Relaxed structures from a DFT study of these cases:
- (cyclopentadienyl)trimethoxohafnium adsorbed on a full inhibitor layer of aniline (bound by aniline → C6H6N* + ½ H2; 5.4 per nm²) on bare Cu(111)
- the reaction HfCp(OMe)3 → Hf(C5H5)(OMe)2* + OMe* (HfCp(OMe)3 = (cyclopentadienyl)trimethoxohafnium) at a full inhibitor layer of aniline (bound by aniline → C6H6N* + ½ H2; 5.4 per nm²) on bare Cu(111)
- the reaction [C6H6N]* + HfCp(OMe)3 → OMe* + [C6H6N]Hf(C5H5)(OMe)2 (HfCp(OMe)3 = (cyclopentadienyl)trimethoxohafnium) at a full inhibitor layer of aniline (bound by aniline → C6H6N* + ½ H2; 5.4 per nm²) on bare Cu(111)
- (cyclopentadienyl)trimethoxohafnium adsorbed on a full inhibitor layer of aniline (bound by aniline → C6H6N* + ½ H2; 5.4 per nm²), less one molecule per cell, on bare Cu(111)
- the reaction HfCp(OMe)3 → Hf(OMe)3* + C5H5* (HfCp(OMe)3 = (cyclopentadienyl)trimethoxohafnium) at a full inhibitor layer of aniline (bound by aniline → C6H6N* + ½ H2; 5.4 per nm²), less one molecule per cell, on bare Cu(111)
- the reaction [C6H5N]H* + HfCp(OMe)3 → [C6H5N]Hf(C5H5)(OMe)2* + MeOH (HfCp(OMe)3 = (cyclopentadienyl)trimethoxohafnium) at a full inhibitor layer of aniline (bound by aniline → C6H6N* + ½ H2; 5.4 per nm²), less one molecule per cell, on bare Cu(111)
- the reaction HfCp(OMe)3 → Hf(C5H5)(OMe)2* + OMe* (HfCp(OMe)3 = (cyclopentadienyl)trimethoxohafnium) at a full inhibitor layer of aniline (bound by aniline → C6H6N* + ½ H2; 5.4 per nm²), less one molecule per cell, on bare Cu(111)

They can include metastable forms and reference structures, such as a clean host or a free molecule. Learned potentials proposed many of the starting structures, and made any amorphous part.

A slab (C49Cu108H52HfN7O2), relaxed in r2SCAN+rVV10 with the first 54 atoms held:
219
Lattice="13.0813 0 0 -6.5407 11.3288 0 0 0 32.5" pbc="T T F"
Cu 2.907 0 6
Cu 7.267 0 6
Cu 11.628 0 6
Cu 0.727 1.259 6
Cu 5.087 1.259 6
Cu 9.448 1.259 6
Cu -1.454 2.518 6
Cu 2.907 2.518 6
Cu 7.267 2.518 6
Cu 0.727 3.776 6
Cu 5.087 3.776 6
Cu 9.448 3.776 6
Cu -1.454 5.035 6
Cu 2.907 5.035 6
Cu 7.267 5.035 6
Cu -3.634 6.294 6
Cu 0.727 6.294 6
Cu 5.087 6.294 6
Cu -1.454 7.553 6
Cu 2.907 7.553 6
Cu 7.267 7.553 6
Cu -3.634 8.811 6
Cu 0.727 8.811 6
Cu 5.087 8.811 6
Cu -5.814 10.07 6
Cu -1.453 10.07 6
Cu 2.907 10.07 6
Cu 1.454 0 8.056
Cu 5.814 0 8.056
Cu 10.174 0 8.056
Cu -0.727 1.259 8.056
Cu 3.634 1.259 8.056
Cu 7.994 1.259 8.056
Cu 1.454 2.518 8.056
Cu 5.814 2.518 8.056
Cu 10.174 2.518 8.056
Cu -0.727 3.776 8.056
Cu 3.634 3.776 8.056
Cu 7.994 3.776 8.056
Cu -2.907 5.035 8.056
Cu 1.454 5.035 8.056
Cu 5.814 5.035 8.056
Cu -0.727 6.294 8.056
Cu 3.634 6.294 8.056
Cu 7.994 6.294 8.056
Cu -2.907 7.553 8.056
Cu 1.454 7.553 8.056
Cu 5.814 7.553 8.056
Cu -5.087 8.811 8.056
Cu -0.727 8.811 8.056
Cu 3.634 8.811 8.056
Cu -2.907 10.07 8.056
Cu 1.454 10.07 8.056
Cu 5.814 10.07 8.056
Cu 8.702 0.009 10.062
Cu 10.87 1.234 10.075
Cu 2.17 1.269 10.104
Cu 6.552 1.276 10.095
Cu -0.006 2.468 10.086
Cu 4.349 2.502 10.104
Cu 8.7 2.545 10.142
Cu 2.192 3.763 10.1
Cu 10.877 3.761 10.052
Cu 0.021 5.035 10.053
Cu 4.332 5 10.149
Cu 8.698 5.013 10.101
Cu -2.199 6.288 10.055
Cu 2.202 6.313 10.133
Cu 6.544 6.276 10.092
Cu 0.026 7.537 10.135
Cu 4.361 7.545 10.108
Cu -4.353 7.556 10.123
Cu -2.196 8.809 10.115
Cu 2.156 8.787 10.121
Cu -4.387 10.024 10.096
Cu 4.365 10.025 10.088
Cu -2.153 11.283 10.058
Cu 6.552 11.302 10.097
Cu 6.492 3.756 10.178
Cu 6.519 8.821 10.189
Cu -0.022 10.015 10.173
Cu 5.103 1.167 12.039
Cu 11.605 2.496 12.043
Cu 0.684 3.706 12.026
Cu -1.42 5.028 11.999
Cu -1.44 7.483 12.042
Cu 2.881 10.149 12.015
Cu -3.574 11.295 11.951
Cu 7.251 -0.001 12.081
Cu 9.419 1.283 12.146
Cu 5.12 6.23 12.08
Cu 9.433 6.277 12.108
Cu 7.289 7.518 12.128
Cu 5.046 11.309 12.054
Cu 0.665 1.233 12.196
Cu 2.89 2.45 12.197
Cu 9.516 3.866 12.17
Cu 7.25 5.007 12.183
Cu 2.837 5.074 12.169
Cu 0.706 6.244 12.175
Cu 3.004 7.633 12.206
Cu 7.216 2.534 12.254
Cu 5.01 3.71 12.307
Cu -3.629 8.749 12.258
Cu 0.769 8.827 12.309
Cu 5.154 8.783 12.288
Cu -1.45 9.974 12.334
Cu -5.795 10.056 12.28
N 1.075 0.078 13.777
N 1.715 5.632 13.8
H 2.062 0.28 13.947
N 3.759 3.137 13.862
N 4.048 8.384 13.876
N -2.666 9.348 13.91
H 0.416 3.203 14.007
H -1.738 6.811 13.955
H 5.173 0.838 14.064
H 2.175 6.476 14.138
C 9.231 2.006 14.19
C 10.069 3.148 14.164
H 3.255 3.972 14.156
C 9.519 4.45 14.249
H 5.357 6.02 14.159
N 0.776 8.568 14.196
H 3.549 9.228 14.152
C 7.819 2.198 14.304
H 11.144 3.015 14.283
H -3.054 10.219 14.26
H 1.857 10.959 14.319
C 7.252 3.484 14.422
H 0.32 7.698 14.449
H 5.009 11.063 14.391
H 9.678 1.061 14.473
H 7.196 1.347 14.539
H -2.893 5.255 14.494
H 6.226 3.533 14.763
C 8.172 4.559 14.85
C 0.524 3.774 14.935
C 1.19 5.005 14.941
C -1.94 7.24 14.945
C 4.766 1.217 15.009
C 4.002 2.387 15.018
C 4.236 7.644 15.048
C -2.424 8.546 15.033
C 0.496 0.015 15.052
C 4.849 6.389 15.056
C 0.965 9.313 15.323
C 1.572 10.577 15.297
C 5.666 11.173 15.256
N 7.924 5.345 15.821
H 2.373 0.351 16.031
H -1.394 5.431 15.953
H -0.476 2.263 16.074
C 0.038 3.215 16.11
C -1.736 6.452 16.066
H -0.872 10.967 16.127
C 1.318 0.154 16.178
C 5.065 0.533 16.177
H 5.292 4.619 16.18
C 1.364 5.627 16.182
C 4.842 5.599 16.195
H 1.886 6.572 16.209
C 3.503 2.814 16.261
H 2.896 3.706 16.308
C 3.749 8.127 16.277
C -2.667 9.033 16.325
H 3.319 9.116 16.319
H 8.775 0.955 16.413
H -3.069 10.026 16.446
C 5.15 11.146 16.545
C 1.788 11.301 16.464
C 0.599 8.82 16.597
H 0.126 7.854 16.657
H 4.086 11.031 16.689
H 10.273 3.245 16.961
C 0.229 3.847 17.335
C -1.942 6.967 17.337
C 4.576 0.979 17.399
C 3.791 2.126 17.426
C 0.908 5.058 17.359
C 4.252 6.045 17.371
C 3.743 7.336 17.413
C -2.38 8.278 17.447
C 0.802 0.105 17.461
C 1.434 10.791 17.706
C 5.977 11.264 17.656
H 8.884 2.564 17.841
Hf 7.801 5.459 17.848
C 0.83 9.536 17.752
C 9.771 3.207 17.937
H -4.667 8.588 17.963
H 5.867 8.003 18.085
H -0.143 3.392 18.244
O 6.663 3.918 18.211
H 4.218 5.39 18.231
H -1.758 6.349 18.206
H 1.472 0.219 18.306
H 4.804 0.429 18.304
H 1.08 5.578 18.295
H 3.316 7.735 18.327
H 3.39 2.495 18.364
O 9.42 4.493 18.381
H -2.524 8.726 18.424
H 8.149 0.04 18.606
H 10.46 2.737 18.648
C 7.993 7.871 18.645
C 6.623 7.557 18.708
H 0.524 9.11 18.703
H 5.558 11.225 18.655
H 6.217 2.129 19.101
C 6.511 3.146 19.371
C 8.668 7.09 19.613
C 6.442 6.582 19.717
H -3.351 7.06 19.797
H 7.446 3.095 19.946
H 5.735 3.565 20.026
H 5.508 6.121 20.001
C 7.706 6.301 20.28
H 7.912 5.572 21.05
